Simulation summary

Crystal	Space group	Theory	Wavelength (dip in reflectance) [nm]	Reflectance (dip in reflectance) [%]
AlCu$_2$Ba	No. 194	r2SCAN meta-GGA	420	25
BaMg2NiGa	P4/mmm	r2SCAN meta-GGA	720	42
Ir$_2$BaB$_2$	No. 70	r2SCAN meta-GGA	690	38
RhSr$_2$	No. 225	r2SCAN meta-GGA	400	42
Hg$_4$K$_3$	No. 71	r2SCAN meta-GGA	510	18
GaLa$_4$Te$_2$Se	No. 10	r2SCAN+rVV10	420	22
Cu$_8$SrP$_4$	No. 87	r2SCAN meta-GGA	650	38
CeRb$_5$O$_4$	No. 65	r2SCAN+rVV10	700	2
AuSrAs$_2$	No. 63	r2SCAN meta-GGA	500	35
Al$_3$AgMg$_2$	No. 166	r2SCAN meta-GGA	610	75
Ir$_2$NiW	No. 139	r2SCAN meta-GGA	540	54
HgPdPr	No. 189	r2SCAN meta-GGA	480	43
SnInCoLa$_2$	No. 123	r2SCAN meta-GGA	650	49
AlGa$_4$Mg$_3$	No. 51	r2SCAN meta-GGA	510	80
NiMnLaC$_2$	No. 119	r2SCAN meta-GGA	580	47
Zr4AlGeC2	P-6m2	r2SCAN meta-GGA	490	43
Ba2Pt3AgBi4	P-4m2	r2SCAN+rVV10	600	40
Zr$_3$ScC$_2$Te$_2$	No. 156	r2SCAN meta-GGA	420	34
Cu$_2$LaGeSi	No. 107	r2SCAN meta-GGA	570	46
Pt$_2$Sc$_5$As	No. 140	r2SCAN meta-GGA	440	34
AuFe$_4$Nb	No. 216	r2SCAN meta-GGA	460	50
Al$_5$PdCa	No. 123	r2SCAN meta-GGA	430	55
AlZnMg$_{14}$O$_{16}$	No. 47	r2SCAN meta-GGA	550	3
HfZr2AgN	P4/mmm	r2SCAN meta-GGA	560	48
SrZn	Pm-3m	r2SCAN meta-GGA	700	57
Mg3Ga6Al	Immm	r2SCAN meta-GGA	570	76
Cu$_4$YP$_2$	No. 136	r2SCAN meta-GGA	600	39
ordered BaMg$_2$In$_{1.5}$Ga$_{0.5}$	No. 115	r2SCAN meta-GGA	740	46
Mo4InGaC2	P-6m2	r2SCAN meta-GGA	550	41
Pd$_6$Ba$_2$GeB	No. 166	r2SCAN meta-GGA	740	41
NiPSe4	C2/m	r2SCAN+rVV10	550	39
CaLa2Pt4Ge3	P-4m2	r2SCAN meta-GGA	400	37